Simulation summary

| Formula | Space group | Method | Remark | Hole mass (harmonic mean over directions) [m_e] |
|---|---|---|---|---|
| ZrSiC$_2$ | P3m1 | DFT (PBEsol) | doubtful | 0.342 |
| ordered Ga$_{0.5}$Al$_{0.5}$N | R-3m | revPBE | doubtful | 0.873 |